{"compound": "interstitial O in a stack of orthorhombic Hf0.5Zr0.5O2 between TiN(111) electrodes with 5.6 more O per nm²", "system": "7.5 Å from the electrode's outer plane at interface 1, in the orthorhombic Hf0.5Zr0.5O2, 6.3×10¹³ per cm²", "method": "r2SCAN", "remark": "one site in one model", "number of Bader electrons that the electrode gains from the defect": -0.76, "Bader charge of the O atom [e]": -1.33, "length of the O atom's shortest bond, to Hf [Å]": 2.02}